Calculated properties

Formula, Symmetry, Case, Method, Remark, Result
gas-phase activation of CH4 by Ir(Me-amd)(CO)2 to give the oxidative addition product IrH(Me-amd)(CH3)(CO)2, -, "Me-amd: N,N'-dimethylacetamidinate", PBE0-D3(BJ)//ωB97X-D3(BJ), the same calculation in ωB97M-V missed its lab check on activation energies, activation enthalpy at 298 K relative to the separated reactants on the singlet surface 144.2 kJ mol⁻¹
4H-SiC, P6_3mc, "sulfur–nitrogen complex (S_C–N_i), at a hexagonal (h) C lattice site, total spin moment 1 μB in the 0 charge state and 0 μB in the -1 charge state, a metastable rather than ground state in the 0 charge state", r²SCAN, one charge is never the lowest (negative U); such values missed their lab check, "relaxation energy in charge state 0, from the equilibrium geometry of charge state -1 0.46 eV; S (q = 0, from the q = -1 geometry) 7.7; ħω_eff, charge state q = 0, along the 0/-1 configuration coordinate 54 meV; relaxation energy in charge state -1, from the equilibrium geometry of charge state 0 0.60 eV; S (q = -1, from the q = 0 geometry) 9.0; ħω_eff, charge state q = -1, along the 0/-1 configuration coordinate 62 meV"
Hf(CH3)* → Hf* + CH3* on the Si-terminated HfSi(210) surface (b < c < a setting), -, -, optB88-vdW//rev-vdW-DF2, this method puts whole depositions too far uphill, reaction energy with each species adsorbed separately 1.10 eV
SiO2/Si0.5Ge0.5(001) strained to Si, -, "interstitial H (charge -1; 7.9 Å into the Si0.5Ge0.5 from the interface; nearest its centre are H at 0.0 Å, Si at 1.6 Å and Si at 2.4 Å) in a stack", PBEsol on HSE06 geometries, atoms' shifts narrowly missed their lab check; one small model of the interface; the alloy is an ordered stand-in, initial-state contribution to the defect-induced Si 2p binding-energy shift of an atom 4.4 Å from the defect's center -0.23 eV; initial-state contribution to the defect-induced Ge 2p binding-energy shift of an atom 4.5 Å from the defect's center -0.20 eV; initial-state contribution to the defect-induced Si 2p binding-energy shift of an atom 4.5 Å from the defect's center -0.24 eV